First-principles data

MgCd2Zn2O5 (R3m, #160), -1% equibiaxial strain in (10-10) by HSE06 → computed smallest direct gap 1.776 eV, energy relative to the unstrained cell 1.510 meV/atom, mean in-plane stress, positive in tension -1.763 GPa
Fe3RuSi4 (Im-3m, #229) by PBEsol → shear modulus (Hill average) 115.6 GPa, Young's modulus (Hill average) 302.2 GPa, highest zone-centre vibration of the computed cell 418.5 cm⁻¹, energy of mixing from FeSi and RuSi in the Pm-3m structure 56.48 meV/atom, Poisson's ratio (Hill average) 0.307, longitudinal speed of sound in a polycrystal 7.546 km/s
Na2CaPbBr6 (R3, #146) by TASK (remark: doubtful) → electron effective mass 2.17 m_e
ScAlN2 (R-3m, #166), P = 2.5 GPa by r2SCAN → lowest optical phonon at the zone centre (negative if imaginary) 229.2 cm⁻¹, mean lattice thermal conductivity at 300 K 30.24 W/(m K), lattice thermal conductivity across the c axis at 300 K 29.82 W/(m K), lattice thermal conductivity along the c axis at 300 K 31.08 W/(m K), mean lattice thermal conductivity at 300 K with a single isotope of each element 30.25 W/(m K)
BaBi2O6 (P-31m) by PET-OMat-S (machine-learned potential) → elastic constant C44 25.20 GPa, Poisson's ratio (Hill average) 0.313, longitudinal speed of sound in a polycrystal 3.955 km/s, transverse speed of sound in a polycrystal 2.062 km/s, elastic Debye temperature 260.5 K
AlAsO4 (I-4), +3% biaxial strain in the (001) plane, other dimensions held by MS-PBEl → energy relative to the unstrained cell 3.572 meV/atom, mean in-plane stress, positive in tension 1.396 GPa
CsNaLi4AsP (Pmm2, #25) by PET-MAD-S 1.6+D3(BJ) (machine-learned potential) (remark: without LO-TO splitting) → highest zone-center phonon 480 cm-1
Sr2ZnPbS4 (P2/m, #10) by r2SCAN → lowest optical phonon at the zone centre (negative if imaginary) -104.5 cm⁻¹, mean electronic relative permittivity 6.219, long-wavelength refractive index (mean over directions) 2.494
CoIrGe2 (Pmn21, #31) by r2SCAN → density 11.38 g/cm³, mean distance to the nearest neighbour 2.401 Å, lattice constant a 3.481 Å, lattice constant b 5.390 Å, lattice constant c 6.168 Å, mean distance from Co to its 6 nearest neighbours 2.461 Å
InAg4Sn (C2/m), on the lattice of AuAg4Sn by PBEsol → lowest optical phonon at the zone centre (negative if imaginary) 68.25 cm⁻¹
ZrIn2 (Fddd, #70) by HSE06 → lowest optical phonon at the zone centre (negative if imaginary) -56.99 cm⁻¹
Hg3SeTe2 (I-4m2, #119) by Stillinger-Weber (force field) (remark: without LO-TO splitting) → highest zone-center phonon 203 cm-1
Rb2NaAgTiSe4 (C222) by PBEsol → lowest optical phonon at the zone centre (negative if imaginary) 15.10 cm⁻¹, mean electronic relative permittivity 4.711, long-wavelength refractive index (mean over directions) 2.171
Mg2SnSiN4 (I-42m, #121), -3% uniaxial deformation along [100] by HSE06 → computed band gap 2.73 eV
Ru2PtIn (I4/mmm, #139) by PBEsol → formation energy 0.12 eV/atom
Fr2AuCl5 (P4/mmm, #123), in the Fr2CuCl5 lattice by HSE06 (remark: without LO-TO splitting) → highest zone-center phonon 289 cm-1